First-principles data

Task: estimate the r2SCAN+rVV10 result for RbY2AsTe2 (P-3m1).
Answer: enthalpy of formation -1.7 eV atom⁻¹

Task: estimate the DFT (r2SCAN) result for GdMg3N3 (No. 194).
Answer: enthalpy of formation -1.1 eV atom⁻¹

Task: estimate the DFT (r2SCAN) result for Sc7Hf12ZrMo4N24 (No. 5).
Answer: enthalpy of formation -1.8 eV atom⁻¹

Q: What does r2SCAN+D4 give for GaTeI (No. 58)?
A: The enthalpy of formation is -0.5 eV atom⁻¹.